## gas-phase reaction BiCl2(OEt) → BiCl2 + OEt
a collision-limit estimate on ωB97M(2)//PBE0-D3(BJ) results
remark: not checked against measurements
log10 of an upper bound on the high-pressure rate constant in s⁻¹ (200 °C): -9.4
log10 of an upper bound on the high-pressure rate constant in s⁻¹ (300 °C): -4.3
log10 of an upper bound on the high-pressure rate constant in s⁻¹ (400 °C): -0.7

## Si adatom on Ti(0001)
transition-state theory on RPBE with PBEsol's prefactor results
remark: the same calculation in r2SCAN+rVV10 missed its lab check on barriers; only a scale, as the barrier is under 3 kT
rate per path of hopping in the easiest direction (250 °C): 5.8e+11 s⁻¹
rate per path of hopping in the easiest direction (400 °C): 9.8e+11 s⁻¹

## stepped Si(001)-(2×1) with rebonded SB steps, H-terminated except at the reaction site, reaction H2Se(g) → SeH* + H* (dissociative adsorption) at two neighbouring rebonded atoms at a step's foot (bare Si and bare Si), A = 4.73 nm² per surface cell
r2SCAN+rVV10 results
Se-Si distance at the transition state (a bond that the reaction forms): 3.32 Å
H-Si distance at the transition state (a bond that the reaction forms): 2.33 Å
Se-H distance at the transition state (a bond that the reaction breaks): 1.51 Å
lower bound on the transition state's imaginary frequency: 20 cm-1

## α-cristobalite SiO$_{2}$(101) surface with 4.9 single silanol groups per nm², C atom (in C5H15N2Si; bonded to 3 H and Si) of the adsorbed product of the step O-H* + SiMe2(NMe2)2 → O-SiMe(NMe2)2* + CH4, adsorbate coverage of 0.61 per nm²
HSE06 ΔSCF on r2SCAN+rVV10 geometries results
remark: not checked against measurements; the product may have lower forms
core-level C 1s binding-energy shift (relative to C bonded to 3 H and Si in gaseous SiMe2(NMe2)2): 0.25 eV

## gas-phase dissociative ionization e⁻ + Ta(allyl)Cl4 → TaCl4⁺ + allyl + 2 e⁻
ωB97M-V//ωB97X-D3(BJ) results
remark: not checked against measurements
thermochemical threshold energy at 0 K: 9.10 eV

## HfSiO$_{4}$ in I4$_{1}$/amd, Ge atom occupying a Hf lattice site (Ge$_{\mathrm{Hf}}$), charge -1, spin 1/2, about C2v symmetry, nucleus: O with 1 Si at 1.62 Å, 1 Ge at 2.10 Å and 1 Hf at 2.12 Å, 2.1 Å from the atom with the most spin, mean of 2 alike
PBEsol on HSE06 geometries results
remark: this charge is never the stable one
isotropic ¹⁷O hyperfine coupling a: -11.8 MHz
axial ¹⁷O hyperfine coupling b (A∥ = a + 2b): -6.55 MHz
quadrupole coupling eQVzz/h of ¹⁷O: 3.19 MHz
net spin on the atom (in its Voronoi cell): 0.041 electrons

## O-terminated TiN(111) with 1 ML O on the sites of the next N layer and H on 1/3 of the O atoms, reaction Mo(CO)6 → Mo(CO)5* + CO, A = 0.93 nm² per cell
RPBE//r2SCAN+rVV10 results
remark: r2SCAN+rVV10 missed its lab check on barriers; the saddle may be that of another motion
activation barrier (from the adsorbed state): 1.72 eV
transition-state energy (relative to the separated reactants): 1.74 eV

## adsorbate-free Cu(111), one impact of a neutral 50 eV Ar atom, normally incident on a substrate at 0 K, aimed 0.1 Å off the outermost copper atom, along a line 0.10 Å from top-layer copper and 1.36 Å from copper 2.1 Å beneath the top, depths from the outermost substrate atom, negative on the vacuum side
r2SCAN molecular dynamics results
remark: one trajectory, not a mean
gain in potential energy (at 166.5 fs): 21.37 eV

## surface dissociation step O$_{2}$(ad) → 2 O(ad) on iridium(111) with a pre-existing oxygen coverage of 5.8 atoms per nm², in-plane cell area 1.03 nm²
rev-vdW-DF2 results
remark: not checked against measurements
reaction energy (each species adsorbed separately): -1.80 eV

## amorphous Al$_{2}$O$_{3}$ surface with OH at an areal density of 7.2 nm⁻², surface Al atom (bonded to 5 O, and to Cl of the adsorbate; 2.0 Å below the adsorbate-free surface's top heavy atom) beside the adsorbed product of the step O-H* + HfCl4 → O-HfCl3* + HCl, adsorbate coverage of 0.90 per nm²
PBEsol ΔSCF on r2SCAN+rVV10 geometries results
remark: its lab check passed, but had no case like this; one small patch, and a learned potential made the glass; the surface is metastable, as it has a lower form; the product may have lower forms
core-level Al 2p3/2 binding-energy shift (relative to the substrate's own line): 0.44 eV

## gaseous SeMe(iPr)⁻, doublet, in loosely held pieces, anion of: isopropyl(methyl)selenium
ωB97X-D3(BJ) results
remark: the ion is at best metastable
Hirshfeld charge on the Se atom: -0.65 e
Hirshfeld spin population on the Se atom: 0.02

## Ge (Fd-3m) with N on 1.85% of the Ge sites (8.1×10²⁰ cm⁻³), periodic array of neutral dopants, at the undoped r2SCAN lattice
r2SCAN meta-GGA results
mean linear lattice strain if the cell were freed: -0.551 %
linear lattice strain per dopant density: -6.81 Å³

## hydroxylated monoclinic HfO$_{2}$(-111) with 2.3 terminal and 2.3 bridging OH/nm², reaction OH* + MeSO3H → O3SMe* + H2O (surface group's replacement), A = 1.31 nm² per surface cell
HSE06-D3(BJ)//r2SCAN+rVV10 results
remark: not checked against measurements; no saddle was found; the barrier from the intact adsorbed state is unknown
overall barrier (largest rise from any state to a later one, desorption included): 1.22 eV

## BH$_{2}$Cl/Mo(111) adsorption system
optB88-vdW//rev-vdW-DF2 results
remark: the same calculation in rev-vdW-DF2 missed its lab check; some starts fell apart, so it may be short-lived
adsorption energy (negative if bound): -2.50 eV
formation energy (against BH3(g), HCl(g) and H2(g)): -3.45 eV

## HCN* → CH* + N* over Ru(0001) with a CH precoverage of 9.8 per nm², in-plane cell area 1.02 nm²
rev-vdW-DF2 results
remark: not checked against measurements
reaction energy (each species adsorbed separately): -0.67 eV

## bare monoclinic ZrO2(-111), C atom (bonded to 3 H and C; one of 4 alike) of intact adsorbed Hf(NEtMe)4, coverage 0.75 per nm²
PBEsol ΔSCF on r2SCAN+rVV10 geometries results
remark: not checked against measurements
core-level C 1s binding-energy shift (relative to C bonded to 3 H and C in gaseous Hf(NEtMe)4): -0.30 eV

## Cl loss from SiHCl* to give SiH* and Cl* on the Si-terminated (210) facet of HfSi (axis convention b < c < a)
harmonic transition-state theory on rev-vdW-DF2 results
remark: this method missed its lab check on barriers
log10 of the forward rate constant in s⁻¹ (200 °C): 12.3
log10 of the forward rate constant in s⁻¹ (300 °C): 12.3
log10 of the forward rate constant in s⁻¹ (400 °C): 12.4
log10 of the backward rate constant in s⁻¹ (300 °C, per site at unit coverages): 10.6

## YNi$_{4}$P$_{2}$ in P4$_{2}$/mnm, r2SCAN-optimized geometry
LAK results
ballistic conductance per area (across the (001) plane): 0.521 ×10¹⁵ S/m²
ballistic conductance per area (across the (100) plane): 0.413 ×10¹⁵ S/m²
ballistic conductance per area (across the (110) plane): 0.433 ×10¹⁵ S/m²
ballistic conductance per area (across the (101) plane): 0.504 ×10¹⁵ S/m²
ballistic conductance per area (across the (111) plane): 0.490 ×10¹⁵ S/m²

## the intermediate in the aqueous cleavage of the Ga-P bond of Ga(OH)2(H2O)-PH2 (a cluster model of GaP) by water, no further explicit waters, etchant at 1 mol/L, hydrolysis; at this point: with the bond whole and no new group other than water on the metal
B3LYP-D4/C-PCM results
Ga-P distance (bond to the leaving group): 2.455 Å

## gaseous ICl, name: iodine monochloride
binary-encounter-Bethe (BEB) theory on Hartree-Fock orbitals with an ωB97M-V threshold results
remark: not checked against measurements
total electron-impact ionization cross section at 10 eV: 0.00433 Å²
total electron-impact ionization cross section at 12 eV: 0.757 Å²
total electron-impact ionization cross section at 15 eV: 1.96 Å²
total electron-impact ionization cross section at 20 eV: 4.16 Å²
total electron-impact ionization cross section at 30 eV: 6.66 Å²
total electron-impact ionization cross section at 50 eV: 8.30 Å²

## NiCp adsorbed on Al/Ni-terminated NiAl(110) precovered with 0.6 Ni(Cp) per nm², 1.64 nm² cell
optB88-vdW//rev-vdW-DF2 results
remark: the same calculation in rev-vdW-DF2 missed its lab check on clean surfaces
formation energy (against Ni(s), CH4(g) and H2(g)): 4.98 eV

## isolated neutral Cs–Ta diatomic system, lowest state found, E(AB) − E(A) − E(B)
scalar-relativistic MP2 results
remark: not checked against measurements; lacks spin-orbit coupling, which matters here
interaction energy (1.2 Å apart): 139.6 eV
interaction energy (1.3 Å apart): 94.70 eV
interaction energy (1.4 Å apart): 64.19 eV
interaction energy (1.5 Å apart): 43.13 eV
interaction energy (1.6 Å apart): 28.98 eV
interaction energy (1.8 Å apart): 12.89 eV

## a-InGaZnO$_{4}$ model prepared by cooling at 270 K/ps, O atom (bonded to 1 In and 2 Ga; 2.92 Å from the defect) at an O vacancy holding one H (charge +1; as H on metal; the missing O was bonded to 2 In and 1 Ga; nearest metals Ga at 1.9 Å, In at 2.3 Å, In at 2.6 Å, Zn at 2.8 Å and In at 3.1 Å)
r2SCAN meta-GGA results
remark: not checked against measurements; a learned potential made the glass; without the cell's charged background, about 0.2 eV higher per unit of positive charge; with the core hole its sign may differ
initial-state O 1s binding-energy shift (relative to its element's mean in the defect-free film): 0.42 eV
initial-state O 1s binding-energy shift (relative to the same atom without the defect): 0.14 eV

## polar orthorhombic (Pca21) ZrO2 with Y on 12.5% of the cation sites and compensating vacancies on 3.12% of the O sites, with the dopants filling adjacent cation planes in turn, normal to the polar phase's c axis, stress-free, Zr28Y4O62 cell, single domain, axis 1 the long one and 3 along the polarization as counted from fluorite
r2SCAN meta-GGA results
remark: not checked against measurements; the polar phase is strongly distorted
elastic constant C11: 311 GPa
elastic constant C22: 398 GPa
elastic constant C33: 395 GPa
elastic constant C23: 131 GPa
elastic constant C13: 93 GPa
elastic constant C12: 121 GPa